Relaxed structures from a DFT study of the aqueous cleavage of the Sn-O bond of Sn(OH)3-OIn(OH)2(H2O) (a cluster model of an oxide of In, Ga, Zn or Sn, such as IGZO or ITO) by oxalic acid; 3 further explicit waters

They can include metastable forms and fragments. Learned potentials proposed many of the starting structures.

An intermediate (2 C, 15 H, 1 In, 14 O and 1 Sn atoms, singlet), relaxed in B3LYP-D4 in a continuum of water:
33
pbc="F F F"
O 0.333 -2.782 1.16
In 0.723 -2.065 -0.937
O 2.737 -1.733 -0.159
O 0.247 -3.75 -1.965
O -0.55 -0.459 -0.387
Sn -0.759 1.57 -0.925
O -2.605 1.413 0.311
O -1.827 1.043 -2.57
O 1.126 1.433 -1.727
O 2.305 0.209 1.483
C 1.164 0.382 1.974
O 0.415 -0.5 2.48
C 0.645 1.828 1.98
O 0.042 2.269 0.929
O 0.845 2.517 2.984
O -2.236 0.148 2.567
O 1.399 -0.909 -2.692
O -1.123 3.537 -1.213
H 0.428 -1.992 1.775
H 3.355 -1.392 -0.828
H -3.001 2.287 0.473
H -0.097 -4.416 -1.35
H 0.827 -1.029 -3.469
H -1.812 0.081 -2.688
H -2.424 0.672 3.361
H 0.97 -3.45 1.464
H -2.483 0.978 1.221
H 2.66 -1.016 0.555
H -1.274 -0.087 2.626
H -1.116 -0.726 0.354
H 1.332 0.081 -2.426
H -1.568 3.663 -2.066
H 1.325 2.196 -2.292

The products' complex (2 C, 15 H, 1 In, 14 O and 1 Sn atoms, singlet), relaxed in B3LYP-D4 in a continuum of water:
33
pbc="F F F"
O -1.004 -0.853 1.248
In 0.36 -1.969 -0.078
O -1.252 -3.568 -0.199
O 1.826 -0.312 -0.311
O -0.735 -1.168 -1.814
Sn -1.047 2.433 -0.82
O -0.922 4.414 -0.567
O -2.359 2.597 -2.356
O -2.209 1.267 0.361
O 1.813 1.861 3.841
C 1.63 1.53 2.656
O 2.303 0.681 2.002
C 0.439 2.221 1.901
O 0.504 2.108 0.618
O -0.447 2.792 2.533
O 1.432 -3.122 -1.717
O 0.126 1.289 -2
O 1.331 -3.009 1.41
H -3.056 1.067 -0.069
H -1.1 -4.228 -0.897
H 1.482 -2.662 -2.572
H 2.691 -0.642 -0.605
H 0.915 1.006 -1.494
H -2.989 3.319 -2.203
H -1.476 -0.028 0.89
H -0.592 -0.597 2.09
H -0.366 4.628 0.2
H 1.985 0.16 0.589
H 2.347 -3.363 -1.49
H -1.699 -1.181 -1.691
H -0.479 -0.202 -1.984
H -1.345 -4.076 0.625
H 1.895 -2.394 1.904

The reactants' complex (2 C, 15 H, 1 In, 14 O and 1 Sn atoms, singlet), relaxed in B3LYP-D4 in a continuum of water:
33
pbc="F F F"
O 2.984 -3.196 -1.167
In 1.353 -1.981 -1.32
O 1.199 -0.051 -2.044
O -0.502 -3.032 -0.888
O 1.406 -1.261 0.784
Sn 0.505 0.37 1.624
O -0.221 -0.772 3.112
O -1.293 0.663 0.728
O 1.25 1.739 2.863
O -1.405 3.316 -1.362
C -0.933 3.647 -0.257
O 0.283 3.763 0.062
C -1.948 3.943 0.866
O -2.421 2.904 1.532
O -2.308 5.081 1.125
O -2.347 -1.859 0.504
O 1.473 1.404 -0.005
O 0.984 -2.779 -3.454
H 3.379 -3.094 -0.287
H 0.361 0.079 -2.515
H -1.212 -2.559 -0.329
H -0.952 -3.379 -1.676
H -0.212 -0.292 3.956
H -1.179 0.836 -0.224
H 1.661 2.474 2.377
H 1.524 -2.325 -4.123
H -2.019 2.026 1.23
H -2.061 -0.923 0.644
H -2.404 -2.243 1.393
H 1.342 0.896 -0.903
H 1.105 2.331 -0.098
H 1.183 -3.725 -3.559
H 1.428 -2.005 1.409
